Calculations on the ligand transfer F* + AlCl(CH3)2 → CH3* + AlFCl(CH3), which hands CH3 to a top Hf atom (originally bonded to 5 F and 3 O) on fluorinated m-HfO₂(1̄11) with 18.3 F/nm² (A = 1.31 nm² per surface cell) with transition-state theory on HSE06-D3(BJ)//r²SCAN+rVV10 (remark: r2SCAN+rVV10 missed its lab check on barriers; a higher saddle may lie on the way; other bonds change too; the barrier may be largely the molecule's release from another site; the products lie above the transition state; the starting site has a lower form; the surface is metastable, as it has a lower form) yield a lg(r/s⁻¹) per free surface site at 350 °C, starting from the gas at a pressure of 1 Torr of 2.5, a log10 of the first-order rate constant in s⁻¹ for reaction of the adsorbed reactant at 150 °C of -0.8, a log10 of the first-order rate constant in s⁻¹ for reaction of the adsorbed reactant at 250 °C of 1.7 and a log10 of the first-order rate constant in s⁻¹ for reaction of the adsorbed reactant at 350 °C of 3.4. Calculations on the PbCl₃⁻ + Cl dissociation channel of electron attachment to an isolated PbCl₄ molecule with B2GP-PLYP-D3(BJ)//ωB97X-D3(BJ) (remark: not checked against measurements) yield a 0 K thermochemical limit for the reaction of -2.41 eV. With HISS, we obtain for an O vacancy with added NH near the interface of amorphous Al2O3 on amorphous InGaZn4O7 (0.1 Å into the amorphous Al2O3 from interface 1) (remark: one site in one model; a nearby site is lower; a lower state of another sort isn't counted; a lower structure may be missing; includes a wider rearrangement of the stack; not checked against measurements) a BE relative to a free NH radical (positive = bound), charge state +2 initial and final of 2.78 eV, a binding energy EB relative to the NH radical in vacuum (electron chemical potential at the VBM of amorphous InGaZn₄O₇, positive means bound) of 2.78 eV and an Eb(NH) (free-radical reference, EF at mid-gap of a-InGaZn₄O₇, positive if bound) of 2.78 eV. With transition-state theory on optB88-vdW//r²SCAN+rVV10, we obtain for the reaction HfCl4 → HfCl3* + Cl* at a full inhibitor layer of pivalic acid (bound by tBuCOOH → C5H9O2* + ½ H2; 3.8 per nm²) on bare Ru(0001) (1.57 nm² cell, gas at 10 Pa) (remark: not checked against measurements; from a constrained structure, not a true saddle; the top may be a constrained point on the way into the layer; with estimated vibrations) an Arrhenius activation energy of the reaction from the adsorbed state at 250 °C of 0.41 eV, a log10(k/s⁻¹) from the adsorbed state at 250 °C of 8.1, a log kb (base 10, backward reaction, s⁻¹) at 250 °C of 3.1 and a log10 of the reaction probability at 250 °C of -6.0. Calculations on Se migration along the Σ5 (210)[001] symmetric tilt grain boundary in fcc Ag with r²SCAN (remark: this method missed its lab check; may depend on the cell's width) yield an E_segr vs the solute in its ground-state site in bulk Ag (<0 = bound) of -0.46 eV. Calculations on the wet-chemical oxidation of the Ga-P bond in GaP (Ga(OH)₂(H₂O)-PH₂ cluster) by aqueous H₂O₂ containing H₃O⁺ (stepwise oxidation by 1 molar preassociated etchant with 3 added explicit waters) with ωB97M-V/SMD//B3LYP-D4 (remark: this method missed its lab check; includes the metal's uptake of water; the metal may hold too few waters) yield a Gibbs free energy of the reactant complex relative to the separated reactants at 25 °C of -33.2 kJ/mol, a Gibbs energy of the first intermediate relative to the separated reactants (with the bond whole and no new group other than water on the metal after the oxidant has split, 25 °C) of -351.9 kJ/mol, a Gibbs free energy of the second transition state (H transfer) relative to the separated reactants at 25 °C of -347.5 kJ/mol, a Gibbs energy of the second intermediate relative to the separated reactants (with the bond whole and no new group other than water on the metal after the oxidant has split, 25 °C) of -357.6 kJ/mol, a ΔG(TS3, Ga–O formation) vs. separated reactants at 25 °C of -345.5 kJ/mol and a Gibbs energy of the third intermediate relative to the separated reactants (with the bond whole and a new group other than water on the metal after the oxidant has split, 25 °C) of -360.8 kJ/mol. Calculations on SiClCH₂CHCH₂* dissociation into CH₂CHCH₂* and SiCl* on the Co/Si-terminated CoSi(100) surface with RPBE//rev-vdW-DF2 (remark: not checked against measurements) yield a reaction energy with each species adsorbed separately of 0.26 eV. Calculations on the gas-phase dissociation MoCpF2⁻ → MoF2⁻ + Cp with ωB97M-V//ωB97X-D3(BJ) (remark: not checked against measurements; a ground state's spin is unsure) yield a reaction energy for dissociation at 0 K of 3.61 eV. With r²SCAN-D4//ωB97X-D3(BJ), we obtain for the gas-phase dissociative electron attachment e⁻ + InMe2(Me-amd) → InMe(Me-amd) + CH3⁻ (Me-amd: N,N'-dimethylacetamidinato) (remark: not checked against measurements) a 0 K thermochemical limit for the reaction of 2.62 eV. With PW6B95-D3(BJ)//ωB97X-D3(BJ), we obtain for the gas-phase reaction HfCpCl3 + SiF(OSiH3)3 → HfCpCl2F + SiCl(OSiH3)3 (second reactant: a molecular model of a fluoride; surface modeled: silica) (remark: not checked against measurements) an enthalpy change of the reaction at 298 K of 38.5 kJ/mol. With LAK, we obtain for Ni4Au2Si7 (C2/m) (r2SCAN structure, axes b < c < a) a ρ·λ (constant-MFP model, with ρ taken as 3/Tr σ) of 25.1 ×10⁻¹⁶ Ω m². Calculations on one impact of a neutral 25 eV He atom on bare W(100) (incident along the normal, on a line that passes 0.70 Å from W at the top and 1.57 Å from W 1.5 Å below the top, slab at 0 K, depths below the host's highest atom, negative above it) with r²SCAN molecular dynamics (remark: one trajectory, not a mean) yield a potential energy gain after 0.4 fs of 0.03 eV, a potential energy gain after 2.2 fs of 0.10 eV, a potential energy gain after 4.1 fs of 0.26 eV, a potential energy gain after 6 fs of 1.29 eV, a potential energy gain after 8.1 fs of 12.71 eV and a potential energy gain after 8.6 fs of 15.08 eV. Calculations on the aqueous conversion of [Zr(O2)(OH)3(H2O)]⁻ (roughly trigonal prismatic, singlet, ligand bound by 2 O) to [Zr(O2)(OH)3]⁻ (trigonal bipyramidal, singlet, ligand bound by 2 O) (balanced by liquid water; ligand, in any protonation state: peroxide) with ωB97M-V/SMD//B3LYP-D4 with no outer waters (remark: not checked against measurements) yield a standard Gibbs energy change (ΔG°, 25 °C) of 5.0 kJ/mol. With ωB97M-V//ωB97X-D3(BJ), we obtain for the abstraction HfCl₄(g) + SiCl₃(g) → HfCl₃(g) + SiCl₄(g) (remark: this method missed its lab check on transition metals' reaction enthalpies; strong spin-orbit coupling is left out) an enthalpy change of the reaction at 298 K of 33.5 kJ/mol, a Gibbs free energy of reaction at 100 °C and 1 bar of 37.0 kJ/mol, a Gibbs free energy of reaction at 200 °C and 1 bar of 38.0 kJ/mol, a Gibbs free energy of reaction at 300 °C and 1 bar of 39.1 kJ/mol and a Gibbs free energy of reaction at 400 °C and 1 bar of 40.2 kJ/mol. Calculations on an O atom (bonded to 2 In and 1 Zn; to 2 In and 1 Ga without the defect; 2.59 Å from the defect) at an O vacancy holding one H (charge -1; as H on metal; the missing O was bonded to 2 In and 1 Ga; nearest metals Zn at 1.7 Å, In at 2.0 Å, In at 2.5 Å, Zn at 3.0 Å and Ga at 3.5 Å) in non-crystalline InGaZnO₄ formed by cooling at 270 kelvin per picosecond with LAK on r²SCAN geometries (remark: such values missed their lab check; a learned potential made the glass; it may ionize in a larger cell; metals trap two of the electrons, and in HSE06 such forms are almost never as stable as charge +1; the sign means little, as η is near 1) yield a ¹⁷O quadrupole coupling constant (C_Q) of -2.09 MHz. Calculations on the etch step XeF2(g) → F (on 3 Co) + XeF (on 2 Co) (XeF2 breaking its Xe-F bond) on bare Co(0001) (0.84 nm² cell) with r²SCAN+rVV10 yield a reaction ZPE change, ΔZPE_rxn (product minus separated reactants) of 0.00 eV. With harmonic transition-state theory on rev-vdW-DF2, we obtain for the surface reaction AlH(N(CH₃)₂)(ads) → AlH(ads) + N(CH₃)₂(ads) on Mo(110) (remark: this method missed its lab check on barriers; the barrier may be far too high, as the path may not begin at the reactant's lowest pose) a 300 °C reverse rate constant per site at unit coverages, log10(k/s⁻¹) of 7.1. With PBE0-D3(BJ)/SMD//B3LYP-D4, we obtain for the reaction of H₃PO₄ with Si(NH₂)₃–N(CH₃)SiH₃ (model compound for SiCN) that cleaves the Si–N linkage in aqueous solution (associative pathway, 3 additional explicit waters, etchant concentration 1 mol/L) (remark: this method missed its lab check; probably overstates the barrier, as another protonated group would leave first; ωB97M-V's Si-N barriers are far below those from measured etch rates) a ΔG‡(25 °C, largest rise from reactants or any earlier minimum) of 42.4 kJ/mol and a log10 of the Eyring rate constant per bond (s⁻¹) at 25 °C and 1 M etchant of 5.4. Calculations on hexagonal SrCu (P6₃/mmc) (r2SCAN lattice parameters and atomic positions) with r²SCAN + Boltzmann transport with a constant relaxation time (remark: this method missed its lab check on Hall coefficients for a constant mean free path; without dispersion, so weakly bound layers or chains may lie too far apart) yield an ordinary low-field Hall coefficient RH for B ∥ a at 295 K (negative for electrons) of -3.52 ×10⁻¹⁰ m³/C, an ordinary weak-field Hall coefficient at 295 K with the field along the c axis (negative for electron-like carriers) of 4.04 ×10⁻¹⁰ m³/C and an ordinary Hall effect (OHE) coefficient averaged over orientations at 295 K (weak field, negative for electrons) of -1.00 ×10⁻¹⁰ m³/C. With ωB97X-D3(BJ), we obtain for the metathesis reaction IrF₆ + SiH₂I₂ → IrF₅I + SiH₂FI in the gas phase a R_Ir–F (reacting bond in reactant 1) of 1.83 Å, an Ir–F Mayer bond order in the first reactant (reacting bond) of 0.96, a Hirshfeld charge of Ir in the first reactant of 0.87 e, a Si–I bond length (reacting bond, second reactant) of 2.41 Å, a MBO of the reacting Si–I bond in reactant 2 of 1.18 and a Hirshfeld (stockholder) charge of silicon in the second reactant of 0.24 e. Calculations on an unsupported 6-cation-layer Hf₀.₅Zr₀.₅O₂ (001) slab cleaved from the monoclinic P21/c phase (alternating Hf/Zr layers, coverage of 1 HCl per 27 Å² surface cell on each side) with one-shot HSE06 on r²SCAN+rVV10 orbitals and geometries (remark: not checked against measurements) yield a surface formation energy (mean of both faces, relative to the crystal and free HCl at 0 K) of 0.42 J m⁻², a total energy referenced to the bulk monoclinic (P21/c) crystal and isolated HCl molecules at T = 0 K of 117.8 meV per cation, an E_rel of the parent crystal (reference: bulk monoclinic P21/c) of 0.1 meV per cation and a binding energy per adsorbed HCl relative to the pristine film (negative for favorable binding) of -1.856 eV. With r²SCAN, we obtain for substitutional bromine on the oxygen site (Br_O) in low quartz (silicon dioxide) (μ_tot(q = +1) = 0 μB, μ_tot(q = 0) = 1 μB) (remark: from an extrapolated curve; such values missed their lab check) a Franck–Condon energy EFC in final charge state 0, from the ground-state geometry of initial charge state +1 of 3.90 eV. With HISS, we obtain for a C dangling bond (backed by three Si) with N in place of the C near the interface of Al2O3 on 4H-SiC(0001) (C-face (0001̄) 4H-SiC under study at interface 2 with Al₂O₃, defect depth 1.1 Å in the 4H-SiC) (remark: one site in one model; shallow levels aren't counted) a stable net charge throughout the forbidden gap of the 4H polytype of SiC of 0.00 e. With harmonic transition-state theory on optB88-vdW//rev-vdW-DF2, we obtain for CH₃OH(a) → CH₃O(a) + H(a) on the (110) face of CsCl-prototype RuSi terminated by both Ru and Si (remark: the same calculation in rev-vdW-DF2 missed its lab check on barriers) a 200 °C forward rate constant, log10(k/s⁻¹) of 7.6, a 300 °C forward rate constant, log10(k/s⁻¹) of 8.5, a 400 °C forward rate constant, log10(k/s⁻¹) of 9.1, a 300 °C reverse rate constant per site at unit coverages, log10(k/s⁻¹) of 4.1 and a log10 of the reactive sticking probability at 300 °C of -2.8.